Simulation summary

rev-vdW-DF2 gives MoO2I2 adsorbed on the Si-terminated (112) surface of tetragonal MoSi2 (remark: the surface itself rearranges; some starts fell apart, so it may be short-lived) a zero-point energy change on adsorption of 0.01 eV, a net Bader charge on the adsorbate of -2.78 e, a work function change on adsorption (one adsorbate per 1.24 nm²) of 0.27 eV and a highest harmonic wavenumber of the adsorbate of 665 cm-1. rev-vdW-DF2 predicts that O3/Ir(111) (remark: some starts fell apart, so it may be short-lived) has a zero-point energy change on adsorption of 0.01 eV, a net Bader charge on the adsorbate of -0.79 e, a work function change on adsorption (one adsorbate per 1.03 nm²) of 0.16 eV and a highest harmonic wavenumber of the adsorbate of 756 cm-1. rev-vdW-DF2 gives surface-bound CH2CHCCH on (001)-oriented, Mo/N-terminated beta-phase Mo2N (remark: the program warned about an electronic state) a zero-point energy change on adsorption of 0.01 eV, a net Bader charge on the adsorbate of -1.29 e, a work function change on adsorption (one adsorbate per 1.08 nm²) of -0.04 eV and a highest harmonic wavenumber of the adsorbate of 3055 cm-1. rev-vdW-DF2 predicts that CH3CH2NHCH3 adsorbed on Ni-terminated δ-Ni2Si(100) (axes b < a < c) has a zero-point energy change on adsorption of 0.05 eV, a net Bader charge on the adsorbate of 0.11 e, a work function change on adsorption (one adsorbate per 1.05 nm²) of -1.19 eV and a highest harmonic wavenumber of the adsorbate of 3338 cm-1. rev-vdW-DF2 gives PF3 adsorbed on Al/Co-terminated CoAl(110) a zero-point energy change on adsorption of 0.05 eV, a net Bader charge on the adsorbate of -0.20 e, a work function change on adsorption (one adsorbate per 0.91 nm²) of 0.25 eV and a highest harmonic wavenumber of the adsorbate of 801 cm-1. rev-vdW-DF2 predicts that SiH3Cl adsorbed on Mo(110) (remark: some starts fell apart, so it may be short-lived) has a zero-point energy change on adsorption of -0.06 eV, a net Bader charge on the adsorbate of -0.71 e, a work function change on adsorption (one adsorbate per 1.12 nm²) of 0.17 eV and a highest harmonic wavenumber of the adsorbate of 1567 cm-1. rev-vdW-DF2 gives ZnCl2 adsorbed on Co(0001) (remark: some starts fell apart, so it may be short-lived) a zero-point energy change on adsorption of 0 eV, a net Bader charge on the adsorbate of -0.33 e, a work function change on adsorption (one adsorbate per 0.85 nm²) of 0.10 eV and a highest harmonic wavenumber of the adsorbate of 313 cm-1. rev-vdW-DF2 gives the Rh(acetylacetonate)(CO)2 adsorbate on the Rh(111) slab (acac: acetylacetonate) a zero-point energy change on adsorption of -0.07 eV, a net Bader charge on the adsorbate of -0.44 e, a work function change on adsorption (one adsorbate per 1.57 nm²) of -0.38 eV and a highest harmonic wavenumber of the adsorbate of 3044 cm-1. rev-vdW-DF2 gives a SiF3N(CH3)2 surface species on C54-TiSi2(131) with Si and Ti in the outermost layer (axis lengths a < b < c) a zero-point energy change on adsorption of 0.03 eV, a net Bader charge on the adsorbate of -0.10 e, a work function change on adsorption (one adsorbate per 1.11 nm²) of -0.51 eV and a highest harmonic wavenumber of the adsorbate of 3031 cm-1. rev-vdW-DF2 gives C2H6* on Hf/N-terminated HfN(100) (remark: the program warned about an electronic state) a zero-point energy change on adsorption of 0.02 eV, a net Bader charge on the adsorbate of -0.07 e, a work function change on adsorption (one adsorbate per 1.03 nm²) of -0.20 eV and a highest harmonic wavenumber of the adsorbate of 3010 cm-1. rev-vdW-DF2 gives MoOI2 adsorbed on Si-terminated Mo3Si(110) a zero-point energy change on adsorption of 0.03 eV, a net Bader charge on the adsorbate of -1.41 e, a work function change on adsorption (one adsorbate per 1.35 nm²) of 0.22 eV and a highest harmonic wavenumber of the adsorbate of 519 cm-1. rev-vdW-DF2 predicts that AlHI2/Cu(111) has a zero-point energy change on adsorption of 0 eV, a net Bader charge on the adsorbate of 0.22 e, a work function change on adsorption (one adsorbate per 0.9 nm²) of -0.22 eV and a highest harmonic wavenumber of the adsorbate of 1870 cm-1. rev-vdW-DF2 predicts that HF adspecies on the Si-terminated (011) surface of IrSi (cell axes b < a < c) has a zero-point energy change on adsorption of 0.03 eV, a net Bader charge on the adsorbate of -0.09 e, a work function change on adsorption (one adsorbate per 1.57 nm²) of 0.34 eV and a highest harmonic wavenumber of the adsorbate of 3420 cm-1. rev-vdW-DF2 gives CH3Cl/W(110) a zero-point energy change on adsorption of 0.02 eV, a net Bader charge on the adsorbate of -0.03 e, a work function change on adsorption (one adsorbate per 1.14 nm²) of -0.74 eV and a highest harmonic wavenumber of the adsorbate of 3087 cm-1. rev-vdW-DF2 gives O2/Ru(0001) (remark: some starts fell apart, so it may be short-lived) a zero-point energy change on adsorption of 0.03 eV, a net Bader charge on the adsorbate of -0.70 e, a work function change on adsorption (one adsorbate per 1.02 nm²) of 0.48 eV and a highest harmonic wavenumber of the adsorbate of 1015 cm-1. rev-vdW-DF2 gives Al(CH3)2Br adsorbed on Al-terminated γ-TiAl(110) a zero-point energy change on adsorption of 0.01 eV, a net Bader charge on the adsorbate of -1.10 e, a work function change on adsorption (one adsorbate per 1.37 nm²) of 0.17 eV and a highest harmonic wavenumber of the adsorbate of 3010 cm-1. rev-vdW-DF2 gives Ta(CH3O)5 adsorbed on Al-terminated Al3Ta(110) (remark: some starts fell apart, so it may be short-lived) a zero-point energy change on adsorption of 0.05 eV, a net Bader charge on the adsorbate of -1.59 e, a work function change on adsorption (one adsorbate per 1.86 nm²) of -1.00 eV and a highest harmonic wavenumber of the adsorbate of 3028 cm-1. rev-vdW-DF2 gives CH3CCC(CH3)O on the Al-terminated (100) surface of RuAl a zero-point energy change on adsorption of 0.03 eV, a net Bader charge on the adsorbate of -1.65 e, a work function change on adsorption (one adsorbate per 1.07 nm²) of 0.28 eV and a highest harmonic wavenumber of the adsorbate of 3026 cm-1. rev-vdW-DF2 predicts that CH3NCH2 on the Si-terminated (10-12) surface of TaSi2 has a zero-point energy change on adsorption of 0.07 eV, a net Bader charge on the adsorbate of -1.32 e, a work function change on adsorption (one adsorbate per 1.53 nm²) of -0.41 eV and a highest harmonic wavenumber of the adsorbate of 3002 cm-1. rev-vdW-DF2 predicts that CH3CH2CH3 adsorbed on Ru/Si-terminated CsCl-type RuSi(110) has a zero-point energy change on adsorption of -0.02 eV, a net Bader charge on the adsorbate of 0.00 e, a work function change on adsorption (one adsorbate per 0.97 nm²) of -0.40 eV and a highest harmonic wavenumber of the adsorbate of 2996 cm-1. rev-vdW-DF2 predicts that (CH3)2NNH2/Ni(111) has a zero-point energy change on adsorption of 0.06 eV, a net Bader charge on the adsorbate of 0.15 e, a work function change on adsorption (one adsorbate per 0.85 nm²) of -1.90 eV and a highest harmonic wavenumber of the adsorbate of 3365 cm-1. rev-vdW-DF2 predicts that NbCl3 adsorbed on Si-terminated NbSi2(10-12) (remark: the surface itself rearranges) has a zero-point energy change on adsorption of 0.04 eV, a net Bader charge on the adsorbate of -0.35 e, a work function change on adsorption (one adsorbate per 1.53 nm²) of 0.34 eV and a highest harmonic wavenumber of the adsorbate of 347 cm-1. rev-vdW-DF2 gives AlH2F adsorbed on Al/Ir-terminated IrAl(110) (remark: a bond is so stretched that an adsorbate may be little more than its pieces) a zero-point energy change on adsorption of 0.05 eV, a net Bader charge on the adsorbate of 0.87 e, a work function change on adsorption (one adsorbate per 1.02 nm²) of 0.11 eV and a highest harmonic wavenumber of the adsorbate of 1934 cm-1. rev-vdW-DF2 gives SiBr3I adsorbed on Si-terminated tetragonal WSi2(112) (remark: an adsorbate has partly split) a zero-point energy change on adsorption of -0.02 eV, a net Bader charge on the adsorbate of -1.00 e, a work function change on adsorption (one adsorbate per 1.24 nm²) of 0.71 eV and a highest harmonic wavenumber of the adsorbate of 353 cm-1. rev-vdW-DF2 gives Al(Me-amd)I2 adsorbed on Al-terminated θ-CuAl2(001) (Me-amd: N,N'-dimethylacetamidinate) a zero-point energy change on adsorption of 0.01 eV, a net Bader charge on the adsorbate of -1.83 e, a work function change on adsorption (one adsorbate per 1.46 nm²) of -0.23 eV and a highest harmonic wavenumber of the adsorbate of 3011 cm-1. rev-vdW-DF2 gives AlH(CH3)Cl* on Al/Rh-terminated RhAl(110) a zero-point energy change on adsorption of 0.02 eV, a net Bader charge on the adsorbate of 0.24 e, a work function change on adsorption (one adsorbate per 1.01 nm²) of 0.02 eV and a highest harmonic wavenumber of the adsorbate of 3012 cm-1. rev-vdW-DF2 predicts that SiCl4 adsorbed on Co/Si-terminated CoSi(100) has a zero-point energy change on adsorption of 0.02 eV, a net Bader charge on the adsorbate of -0.03 e, a work function change on adsorption (one adsorbate per 1.17 nm²) of -0.42 eV and a highest harmonic wavenumber of the adsorbate of 596 cm-1. rev-vdW-DF2 gives O2 on the Si-terminated (111) surface of NiSi2 (remark: some starts fell apart, so it may be short-lived) a zero-point energy change on adsorption of 0.02 eV, a net Bader charge on the adsorbate of -1.62 e, a work function change on adsorption (one adsorbate per 1.15 nm²) of 0.68 eV and a highest harmonic wavenumber of the adsorbate of 750 cm-1. rev-vdW-DF2 predicts that ScCp3 adsorbed on Al/Sc-terminated Al3Sc(111) has a zero-point energy change on adsorption of 0 eV, a net Bader charge on the adsorbate of -0.20 e, a work function change on adsorption (one adsorbate per 2.03 nm²) of -1.04 eV and a highest harmonic wavenumber of the adsorbate of 3161 cm-1. rev-vdW-DF2 gives Al(N(CH3)2)2(EtCp) adsorbed on Al/Ni-terminated NiAl(110) a zero-point energy change on adsorption of 0.06 eV, a net Bader charge on the adsorbate of -0.34 e, a work function change on adsorption (one adsorbate per 1.64 nm²) of -0.77 eV and a highest harmonic wavenumber of the adsorbate of 3151 cm-1. rev-vdW-DF2 gives CH3NH2 adsorbed on Si-terminated ZrSi2(021) (axes c < a < b) a zero-point energy change on adsorption of 0.08 eV, a net Bader charge on the adsorbate of 0.00 e, a work function change on adsorption (one adsorbate per 0.92 nm²) of -0.87 eV and a highest harmonic wavenumber of the adsorbate of 3385 cm-1.